DFT results

RuTi (Pm-3m), F migration by the interstitial mechanism, at the highest saddle for diffusion in three dimensions, F next to 2 Ti and 3 Ru / r2SCAN meta-GGA / lower F vibrational frequency ħω normal to the jump path in a rigid host lattice: 28 meV / ħω of F (stiffer of two modes perpendicular to the path, fixed host): 82 meV
trigonal Ni2Al3 (#164), interstitial F diffusion, at the highest saddle for diffusion in three dimensions, F next to 2 Al, host Ni/Al displaced off the lattice sites / r2SCAN meta-GGA / ħω_min of the three F normal modes (frozen host): 11 meV / second-lowest of the three local vibrational mode energies of F (host atoms fixed): 36 meV / vibrational quantum hν of F in a rigid host (stiffest of three modes): 60 meV